DFT results

TiN(111) capped by 1 ML O in the next-layer N positions, with one in three O bearing H, reaction O-H* + HfCp2Me2 → O-Hf(C5H5)Me2* + CpH (HfCp2Me2 = bis(cyclopentadienyl)dimethylhafnium), A = 0.93 nm² per cell; optB88-vdW//r2SCAN+rVV10 (remark: r2SCAN+rVV10 missed its lab check on barriers; a lower path may exist; a structure isn't fully relaxed; crowded by its periodic images; the path was followed in a higher electronic state; the saddle may be that of another motion); transition-state energy relative to the adsorbed state: 1.53 eV; transition-state energy relative to the separated reactants: 0.44 eV
a shorted capacitor of wurtzite AlN (0001) between Ru(0001) electrodes, 10 cation planes thick, hcp Ru strained to fit the film, abrupt single-domain model; LDA on r2SCAN+rVV10 geometries (remark: the same calculation in HSE06 missed its lab check; sensitive to the k-mesh); electron Schottky barrier height with polarization pointing away from the interface: 2.62 eV; electron injection barrier at the electrode to which the polarization points: 2.80 eV; φBp at the interface where P points from the electrode into the film: 1.70 eV; Schottky barrier for holes ΦBp (P toward the contact): 1.52 eV